We ran r2SCAN+U on LaNiO2 (C2/m) and found that its E(lowest non-FM order) − E(FM) is -3 meV per magnetic atom.

When Ni2Pd3 (I4/mmm) is calculated with r2SCAN meta-GGA, the E(lowest non-FM order) − E(FM) is 11 meV per magnetic atom.

We ran r2SCAN+U+rVV10 on FeTiSnO6 (P-421m) and found that its E(lowest non-FM order) − E(FM) is -83.2 meV per magnetic atom.

We ran r2SCAN+U+rVV10 on CrMoF7 (P-1) (remark: the magnetic order is undecided) and found that its E(lowest non-FM order) − E(FM) is -4.8 meV per magnetic atom.

When ordered Sr0.25Ca0.75CrO2 (P4/mmm) is calculated with r2SCAN+U, the E(lowest non-FM order) − E(FM) is -343 meV per magnetic atom.

When Ca3RhBi3 (P-6m2) is calculated with r2SCAN meta-GGA (remark: the magnetic order is undecided), the E(lowest non-FM order) − E(FM) is 4 meV per magnetic atom.

We ran r2SCAN+U on Fe12V5O26(PO4) (C2) and found that its E(lowest non-FM order) − E(FM) is -69 meV per magnetic atom.

When La2FeRhTe6 (P21/m) is calculated with r2SCAN+rVV10 (remark: the magnetic order is undecided), the E(lowest non-FM order) − E(FM) is -3 meV per magnetic atom.

We ran r2SCAN+U on CaCu3O4 (Pm-3n) and found that its E(lowest non-FM order) − E(FM) is -74 meV per magnetic atom.

We ran r2SCAN+U on Cu3Mg2AlO8 (P4332) and found that its E(lowest non-FM order) − E(FM) is -3 meV per magnetic atom.

When Cr3TeSe2 (Cmcm) is calculated with r2SCAN+rVV10, the E(lowest non-FM order) − E(FM) is 30 meV per magnetic atom.

When epsilon-Fe2N (P-31m) is calculated with r2SCAN meta-GGA (remark: the magnetic order is undecided), the E(lowest non-FM order) − E(FM) is -15 meV per magnetic atom.

When Na3Ru3Mo5O24 (P1) is calculated with r2SCAN+U, the E(lowest non-FM order) − E(FM) is -132 meV per magnetic atom.

When Sm2NiGeRu2O12 (P312) is calculated with r2SCAN+rVV10 (remark: 4f moments left out), the E(lowest non-FM order) − E(FM) is -16 meV per magnetic atom.

When CaMn3O4 (Pmn21) is calculated with r2SCAN meta-GGA, the E(lowest non-FM order) − E(FM) is -159 meV per magnetic atom.

We ran r2SCAN meta-GGA on Ba6Hf3TaMoTcO18 (Pm) and found that its E(lowest non-FM order) − E(FM) is -78 meV per magnetic atom.